Computed values

r2SCAN run on (010) Ir₃ZrMg₂ surface in Cmmm, orthorhombic, d_slab = 6.7 Å (remark: doubtful) finished: density of states within about 0.2 eV of the Fermi level = 0.677 states/eV per atom
TM run on PtSbAs in P21/c, (001) surface, 6.3 Å film finished: density of states within about 0.2 eV of the Fermi level = 0.428 states/eV per atom
BLYP run on (101) In₄AuRh surface in P4/mmm, tetragonal, d_slab = 3.7 Å finished: density of states within about 0.2 eV of the Fermi level = 0.636 states/eV per atom
PBEsol run on Al₂InNi₃ in P4/mmm, tetragonal finished: density of states within about 0.2 eV of the Fermi level = 0.370 states/eV per atom
PBEsol run on (100) ZnNiPtHf surface in I4̄m2, tetragonal, d_slab = 4.0 Å finished: density of states within about 0.2 eV of the Fermi level = 0.482 states/eV per atom
LDA run on (110) CuNiYMg surface in F4̄3m, cubic, d_slab = 4.6 Å (remark: doubtful: the k-mesh, or the interpolation on it, may be too coarse) finished: density of states within about 0.2 eV of the Fermi level = 0.558 states/eV per atom
PBEsol run on Pt2SnBi in P-6m2 finished: density of states within about 0.2 eV of the Fermi level = 0.395 states/eV per atom, mean Fermi velocity = 8.643 10⁵ m/s
optB88-vdW run on (110) ordered Hf₀.₅Zr₂.₅Ru₂ surface in P4/mmm, tetragonal, d_slab = 9.1 Å finished: density of states within about 0.2 eV of the Fermi level = 0.801 states/eV per atom
PBEsol run on (100) GaFe₅ surface in C2/m, monoclinic, d_slab = 13.8 Å finished: density of states within about 0.2 eV of the Fermi level = 0.813 states/eV per atom, spin polarisation near the Fermi level = -17.20 %, largest spin moment on one atom = 2.632 μB
HSE06 run on (010) AlRu₃Sc₂ surface in Cmmm, orthorhombic, d_slab = 19.7 Å finished: density of states within about 0.2 eV of the Fermi level = 0.485 states/eV per atom
r²SCAN+rVV10 run on (110) Co₃ZrSc₂ surface in P4/mmm, tetragonal, d_slab = 8.8 Å finished: density of states within about 0.2 eV of the Fermi level = 0.601 states/eV per atom, spin polarisation near the Fermi level = -3.62 %, largest spin moment on one atom = 1.430 μB
r2SCAN run on Pd₄SrSi₄, (100)-oriented slab, thickness ≈ 8 Å, indices referred to the ordered cell, Cu substituted for the outermost Pd finished: density of states within about 0.2 eV of the Fermi level = 0.277 states/eV per atom